Computed values

Compound & Symmetry & Case & Method & Result \\
\hline
Zr$_{2}$Te$_{3}$SeCl$_{4}$ & Cm & +1.5% shear deformation between [100] and [010] & BEEF-vdW & elastic strain energy 0.461 meV per atom; shearing stress (τ) 0.320 GPa \\
Li2Ga2Se3Te & C2 & +2% biaxial strain in the (010) plane, other dimensions held & PBEsol & elastic strain energy 4.837 meV per atom; mean in-plane stress (negative in compression) 1.519 GPa \\
ordered In$_{0.75}$Ga$_{0.25}$N & Pm & - & r2SCAN & lowest q = 0 optical phonon frequency ν$_{opt}$ (minus sign if imaginary) 86.70 cm^-1 \\
Cd3HgF8 & Pm & - & r2SCAN & volume per atom 12.2 Å^3/atom \\
LuAcNa$_{2}$S$_{4}$ & P2/m & - & r2SCAN & harmonic average of the effective mass of holes over crystal directions 0.713 m₀ \\
ordered MgTe$_{0.5}$Se$_{0.5}$ & P4/mmm & 1/1 superlattice & PBEsol & shear modulus (VRH average) 37.26 GPa; VRH-averaged elastic modulus E 91.64 GPa; ν$_{H}$ 0.230; speed of sound (longitudinal, polycrystalline) 4.814 km/s; v$_{t}$ (polycrystal) 2.852 km/s; Debye temperature from elastic wave velocities 330.1 K \\
Ti3GaN & P4/mbm & - & TM & calculated E$_{gap}$ 0.00 eV \\
PbBrI & R$\bar{3}$m & under biaxial strain of -1% in the (0001) plane & r2SCAN+D3(BJ) & elastic strain energy 0.700 meV per atom; mean in-plane stress (negative in compression) -0.289 GPa \\
VHfC & Fmmm & - & PBEsol+DMFT & largest paramagnetic-state d-shell local moment at long times 0.173 Bohr magnetons; largest equal-time local magnetic moment of any d shell 1.809 Bohr magnetons; effective mass enhancement 1.159 \\
PtTa & Cmcm & - & RPA@r2SCAN & formation energy from the elements -0.59 eV/atom \\
GaTi$_{3}$C$_{2}$ & P6$_{3}$/mmc & - & MS-B86bl & DOS within ~0.4 eV of E$_{F}$ 0.284 states/eV per atom \\
PtMo & P4/mmm & - & vdW-DF2 & lowest q = 0 optical phonon frequency ν$_{opt}$ (minus sign if imaginary) 109.4 cm^-1 \\
Na$_{2}$KCsTe$_{2}$ & P4mm & under biaxial strain of +1.2% in the (110) plane & mBEEF & elastic strain energy 1.063 meV per atom; mean in-plane stress (negative in compression) 0.343 GPa \\
AgAsSe & Pnma & - & r2SCAN & volume per atom 25.6 Å^3/atom \\
Nb$_{2}$InAlO$_{8}$ & Cm & - & PBEsol & calculated E$_{gap}$ 3.32 eV \\
ScZrRuCo & F-43m & - & PET-OMat-S (machine-learned potential) & volume per atom 16.4 Å^3/atom \\